Calculated properties

Formula, Symmetry, System, Method, Remark, Result, experiment
rhombohedral scandium aluminate, #161, -, GW (G₀W₀@PBEsol), -, calculated E_g (direct) 7.486 eV, -
cubic ZrHfSrBaO6, #216, -, PBE, -, volume 14.7 Å³ per atom, -
monoclinic AlB6N4P3, #8, -, GFN1-xTB (tight binding), without LO-TO splitting, top zone-centre optical mode 1030 1/cm, -
monoclinic GaB5N4P2, #8, -, rev-vdW-DF2, -, volumetric mass density 2.624 g/cm^3; average nearest-neighbour interatomic distance 1.576 Å; a 14.59 Å; b 2.816 Å; c-axis length 9.254 Å; cell angle beta (conventional cell) 126.4 deg, -
orthorhombic Co3NiSi8, #65, +0.8% isotropic strain within the (010) plane, PBE, -, electronic density of states near the Fermi level (within about 0.4 eV) 0.273 states/eV per atom; strain-induced change in total energy 1.040 meV per atom; avg. in-plane stress (+ = tension) 1.595 GPa, -
rock-salt GaN, Fm-3m, "-4.5% biaxial strain in the (001) plane, other dimensions held", HSE06@PBE, "doubtful: the step to a band edge, which was taken from another method's bands, may not hold here", calculated band gap 1.89 eV, unstrained GaN (P63mc): band gap 3.39 eV (300 K)
monoclinic Ti3Se4, #12, under +1.5% shear between [001] and [010], vdW-DF-cx, -, net magnetization 0.13 μB per atom, -
rhombohedral ordered Ge0.4Si0.6, #160, +1.2% isotropic strain within the (0001) plane, PBE, -, strain-induced change in total energy 3.643 meV per atom; avg. in-plane stress (+ = tension) 2.174 GPa, -
trigonal TiSiC2, #156, "ordered, space group P3m1, 25% unlike pairs", PET-OMat-S (machine-learned potential), -, ΔH_f -0.13 eV/atom, -
monoclinic ScYSi2O7, #5, -, HSE06, -, calculated band gap 6.74 eV, -
SiGe3, P3m1, +1.5% biaxial strain in the (0001) plane, GFN1-xTB (tight binding), -, volume 24.2 Å³ per atom, -
tetragonal tungsten triselenide, #130, -, GFN1-xTB (tight binding), doubtful: it relaxed to a cell whose proportions differ from the given one's by over 8%, softest optical mode frequency at q = 0 (negative if unstable) 18.55 1/cm, -
trigonal AlInPSb, #156, -, MACE-MPA-0 (machine-learned potential), -, bulk modulus B 58 GPa, -
monoclinic Al2InScN4, #10, -, PET-OMAD-S (machine-learned potential), -, volume 10.0 Å³ per atom, -
tetragonal Zr2SrBaO6, #123, uniaxially strained by +2.4% along [001], PBEsol, -, calculated E_g (direct) 3.170 eV, -
monoclinic BiMnTe3, #12, -, SevenNet-0 (machine-learned potential), doubtful: it includes the strain energy of another functional's geometry, ΔH_f -0.13 eV/atom, -